compound  space group  case  functional  remark  lowest value of q among the stable charge states [e]
luzonite-type Ga3AlAs4  -  gallium-site bismuth (Bi_{Ga}), ordered alloy  r2SCAN with HSE06 band edges  -  0.00
rhombohedral LaAlO3  -  tungsten interstitial defect (W_{i})  HSE06  a lower state may be missing; this method missed its lab check  -1
Bi3SbTe6  R-3m, rhombohedral  carbon interstitial defect (C_{i}), ordered alloy  DD-RSH-CAM  a lower state may be missing; a further charge may be stable; this method missed its lab check  -2
2H-MoSe2  P63/mmc  Li on Mo's site  r2SCAN+rVV10 with HSE06 band edges  a further charge may be stable  -2
ScAl7N8  Cm, monoclinic  aluminum-site potassium (K_{Al}), atomically ordered alloy, substitution at the 2a Wyckoff site, 4 neighbouring N atoms, average site–N distance 1.91 Å  HSE06  a lower state may be missing; a further charge may be stable  -2
zinc-blende ZnS  F-43m, cubic  zinc-site phosphorus (P_{Zn})  DD-RSH-CAM  a charge may not be stable  -3
rhombohedral BaTiO3  R3m  Ni on Ba's site  HSE06  a charge may not be stable; the carriers may be the host's own; this method missed its lab check  -2
Pb2ZrTiO6  R3m, rhombohedral  titanium-site iron (Fe_{Ti})  HSE06  the carriers may be the host's own; a charge may not be stable; a further charge may be stable; this method missed its lab check  -4